First-principles data

Calculations on Ti diffusion along the Σ11 (332)[1-10] symmetric tilt grain boundary in fcc Al with RPBE (remark: the same calculation in r2SCAN missed its lab check) yield a substitutional Ti energy relative to the most stable Ti site there of 0.00 eV, a relative energy of the substitutional Ti–vacancy pair on Al sites, referenced to the most stable Ti state there of 0.40 eV and a relative energy of the Ti interstitial or interstitialcy, referenced to the most stable Ti state there of 0.41 eV.
With RPBE, we obtain for Ti diffusion along the Σ9 (221)[1-10] symmetric tilt grain boundary in fcc Rh (remark: the same calculation in r2SCAN missed its lab check) a substitutional Ti energy relative to the most stable Ti site there of 0.00 eV, a relative energy of the substitutional Ti–vacancy pair on Rh sites, referenced to the most stable Ti state there of 1.25 eV and a relative energy of the Ti interstitial or interstitialcy, referenced to the most stable Ti state there of 1.69 eV.
With r2SCAN, we obtain for Ti GB diffusion, Σ13 (510)[001] symmetric tilt boundary in bcc Mo (remark: this method missed its lab check) a substitutional Ti energy relative to the most stable Ti site there of 0.00 eV, a relative energy of the substitutional Ti–vacancy pair on Mo sites, referenced to the most stable Ti state there of 1.24 eV and a relative energy of the Ti interstitial or interstitialcy, referenced to the most stable Ti state there of 1.53 eV.